DFT results

We ran Boltzmann equation in r2SCAN on Be5NiTe6 in P42/mmc (temperature: 300) and found that its average lattice thermal conductivity at 300 K (r2SCAN) is 24.2 W/m·K, its lowest directional κ_L at 300 K (r2SCAN, phonon BTE) is 8.09 W/m·K, its anisotropy factor κ_lat(max)/κ_lat(min) at T = 300 K from the BTE with the r2SCAN meta-GGA is 3.99, its average frequency-normalised phonon linewidth at 300 K (Boltzmann transport, r2SCAN) is 0.29 % and its relative coherence contribution to the lattice thermal conductivity at 300 K (BTE, r2SCAN) is 0.78 %. We ran Boltzmann equation in r2SCAN on cadmium germanium phosphide chalcopyrite (temperature: 300) and found that its average lattice thermal conductivity at 300 K (r2SCAN) is 14.0 W/m·K, its lowest directional κ_L at 300 K (r2SCAN, phonon BTE) is 14.02 W/m·K, its anisotropy factor κ_lat(max)/κ_lat(min) at T = 300 K from the BTE with the r2SCAN meta-GGA is 1.00, its average frequency-normalised phonon linewidth at 300 K (Boltzmann transport, r2SCAN) is 0.68 % and its relative coherence contribution to the lattice thermal conductivity at 300 K (BTE, r2SCAN) is 0.97 %. In experiments on CdGeP2 (I-42d), the thermal conductivity is 11 W/(m K) (298 K).